{"formula": "cubic Ag₂HfIn", "sg": "Fm3̄m", "xc": "DFT-r2SCAN", "formation energy per atom [eV/atom]": -0.05}
{"formula": "Ir2SnSb", "sg": "P-6m2", "xc": "r²SCAN+rVV10", "formation energy per atom [eV/atom]": -0.26}
{"formula": "hexagonal Na₈SnO₆", "sg": "P6₃cm", "xc": "DFT-r2SCAN", "formation energy per atom [eV/atom]": -1.56}
{"formula": "hexagonal Cr₃AlC₂", "sg": "P6₃/mmc", "xc": "DFT-r2SCAN", "formation energy per atom [eV/atom]": -0.06}
{"formula": "trigonal BaCdGa₄O₈", "sg": "P3̄1m", "xc": "r²SCANh", "formation energy per atom [eV/atom]": -2.16}
{"formula": "rhombohedral NaSn₃SbTe₅", "sg": "R3m", "xc": "DFT-HSE06", "formation energy per atom [eV/atom]": -0.36}
{"formula": "cubic RhSbSe", "sg": "P2₁3", "xc": "r²SCAN+rVV10", "formation energy per atom [eV/atom]": -0.65}
{"formula": "rhombohedral MnPtF₆", "sg": "R3̄", "xc": "DFT-r2SCAN", "formation energy per atom [eV/atom]": -2.11}
{"formula": "orthorhombic CsNbB₂O₆", "sg": "Pmn2₁", "xc": "DFT-r2SCAN", "formation energy per atom [eV/atom]": -2.71}
{"formula": "rhombohedral Ca₃(PO₄)₂", "sg": "R3̄", "xc": "DFT-r2SCAN", "formation energy per atom [eV/atom]": -3.12, "experimental value": "Ca3(PO4)2 (beta, R3c): formation enthalpy -4120.8 kJ/mol (298.15 K)"}
{"formula": "cubic CsAlO₂", "sg": "Fd3̄m", "case": "NSP calculation", "xc": "DFT-r2SCAN", "formation energy per atom [eV/atom]": -2.76}
{"formula": "Ga2BiP", "sg": "I-42d", "xc": "DFT-r2SCAN", "formation energy per atom [eV/atom]": -0.21}